First-principles data

Formula; System; Functional; Remark; Result
one H₂O impurity, intact or dissociated to a hydroxyl pair, in a-In-Zn-O (In:Zn = 1:3); at a site beside a void where it rests at charge 0 as two hydroxyls, with O bonded to Zn at 2.00 Å, In at 2.14 Å, Zn at 2.15 Å, and O bonded to Zn at 1.94 Å, Zn at 2.02 Å, Zn at 2.10 Å, Fermi level at the conduction band minimum, against water vapour; r²SCAN; "a learned potential made the glass; not checked against measurements, and a related check on crystals missed; without dispersion; one site in one model"; formation energy at charge 0 -1.38 eV
CH3CHOH adsorbed on Mo(110) precovered with 10.7 CO per nm²; 1.12 nm² cell; optB88-vdW//rev-vdW-DF2; "the same calculation in rev-vdW-DF2 missed its lab check on clean surfaces; includes a transfer of charge that depends on the cell, and is probably overstated"; reaction energy to form it from the gases CH₄, H₂O and H₂ 1.73 eV
an O vacancy near the interface of amorphous Y2O3 on amorphous SiO2; 1.3 Å into the amorphous SiO2 from interface 1, at a site bonded to 2 Si + 1 Y, Fermi level at the VBM of amorphous Y2O3, against O2 molecules; r²SCAN; "one site in one model; includes a wider rearrangement of the stack; not converged with the cell's size; not checked against measurements"; "formation energy of the defect with charge q = +2 2.84 eV; formation energy of the defect with charge q = +1 4.77 eV"
interstitial O in non-crystalline Ga₂O₃; mean over 4 sites with 4 Ga around the defect's anion, Fermi level at the conduction band minimum, against ½O2; HSE; "a learned potential made the glass; not checked against measurements, and a related check on crystals missed"; formation energy at charge -2 -2.17 eV